DFT results

formula, system, method, remark, shortest lattice parameter of the pseudocubic cell [Å], middle pseudocubic lattice parameter [Å], length of the longest pseudocubic cell edge [Å]
"Si-substituted HfO2 (monoclinic, P21/c) with a Si cation fraction of 6.25%", "in-plane lattice fixed to the polar phase's (001) plane at +3% biaxial strain, most stable orientation of this phase, one Hf30Si2O64 special quasirandom structure", r2SCAN+rVV10, not checked against measurements, 5.060, 5.137, 5.428